Simulation summary

With r2SCAN+rVV10, we obtain for the band of the Si-N stretch of NH2 bonded to Hf and Si (4 modes per cell) at the reacting site before the step N-HfCl(NH2)2* + NH3 → N-Hf(NH2)3* + HCl (earlier: HfCl4 binds at N-H and loses Cl as HCl, then NH3 replaces the grafted group's Cl with NH2, releasing HCl (twice)) on β-Si3N4(0001) with 6.0 NH2/nm² and 6.0 NH/nm² (in-plane cell area of 1.5 nm²) (remark: such values missed their lab check in r2SCAN+rVV10; less sure, as it couples to atoms that were held) a harmonic wavenumber (intensity-weighted mean) of 806 cm-1 and a harmonic wavenumber with D in place of H of 754 cm-1.
With HSE06 hybrid DFT, we obtain for palladium substituting for gallium (Pd_{Ga}) in GaN (gallium(III) nitride) (charge -1, spin 1, about Cs symmetry, nucleus: Ga with 4 N at 1.91 to 1.97 Å, 3.2 Å from the atom with the most spin, mean of 2 alike) (remark: the isotropic part lacks core polarization) a principal ⁶⁹Ga hyperfine value (smallest in size) of -13.7 MHz, a principal ⁶⁹Ga hyperfine value (middle in size) of -14.3 MHz and a principal ⁶⁹Ga hyperfine value (largest in size) of -15.6 MHz.
Calculations on interstitial hydrogen (H_{i}) in zinc-blende ZnS (M_tot = 1 μ_B at q = 0, M_tot = 0 μ_B at q = -1) with r2SCAN meta-GGA (remark: one charge is never the lowest (negative U)) yield a mass-weighted displacement ΔQ between the charge states (0/-1) of 5.84 amu^½ Å and a largest displacement of an atom between the charge states (0/-1) of 0.45 Å.
Calculations on S on C's site in 3C-SiC (F-43m) (charge +1, 1 unpaired electron, no free-carrier scattering) with HSE06 (partly with r2SCAN force constants) + T-matrix and Boltzmann transport (remark: the same calculation in r2SCAN missed its lab check on dopants that give free carriers; the defect's scattering is probably a little low; leaves out scattering by the defect's spin or reorientation; may not be converged in the phonon mesh) yield a lattice thermal conductivity at 300 K (1e17 defects/cm³) of 540 W/(m K), a lattice thermal conductivity at 300 K (1e18 defects/cm³) of 532 W/(m K), a lattice thermal conductivity at 300 K (1e19 defects/cm³) of 475 W/(m K), a lattice thermal conductivity at 300 K (1e20 defects/cm³) of 315 W/(m K) and a lattice thermal conductivity at 300 K (1e21 defects/cm³) of 160 W/(m K).
Calculations on the reaction CH3* + H* → CH4(g) (recombinative desorption) at two bonded surface atoms (In-CH3 and P-H) on otherwise bare InP(110) (A = 1.47 nm² per surface cell) with HSE06-D3(BJ)//r2SCAN+rVV10 (remark: r2SCAN+rVV10 missed its lab check on barriers; a higher saddle may lie on the way) yield an activation barrier of 1.86 eV and a reverse barrier (from the adsorbed products) of 2.13 eV.
Calculations on an O atom (bonded to 2 In, 1 Ga and 1 Zn at 1.92 to 2.30 Å) in amorphous oxide with a metal composition of In:Ga:Zn = 1:2:1 (pristine, quenched model 7) with HSE06 on r2SCAN geometries (remark: such values missed their lab check; a learned potential made the glass) yield a quadrupole coupling C_Q of ¹⁷O of 3.76 MHz.
Calculations on the gas-phase ligand exchange SiHCl3 + Si(CH3)3(N(CH3)2) → SiHCl2N(CH3)2 + SiCl(CH3)3 with transition-state theory with Eckart tunneling on ωB97M-V//ωB97X-D3(BJ) (remark: not checked against measurements; part of the path wasn't followed, so the barrier may be higher) yield a log10 of the reaction probability per collision (100 °C, high-pressure limit) of -20.1, a log10 of the reaction probability per collision (200 °C, high-pressure limit) of -17.5, a log10 of the reaction probability per collision (300 °C, high-pressure limit) of -15.7 and a log10 of the reaction probability per collision (400 °C, high-pressure limit) of -14.5.
Calculations on an O atom (bonded to 2 In and 1 Zn; to 2 In and 2 Zn without the defect; 2.85 Å from the defect) at interstitial H (charge -1; as H on metal; nearest metals Zn at 1.6 Å, In at 1.9 Å, Zn at 2.4 Å, Zn at 3.1 Å and Zn at 3.4 Å) in amorphous indium zinc oxide with an atomic In:Zn ratio of 1:3 with r2SCAN meta-GGA (remark: not checked against measurements; a learned potential made the glass; usually not the lowest form at this charge; without the cell's charged background, about 0.2 eV higher per unit of positive charge; with the core hole its sign may differ) yield an initial-state O 1s binding-energy shift (relative to its element's mean in the defect-free film) of -0.21 eV and an initial-state O 1s binding-energy shift (relative to the same atom without the defect) of 0.01 eV.